## Cs2K3LiF6 in #5
DFT-r2SCAN results
mean atomic volume: 20.5 Å³/atom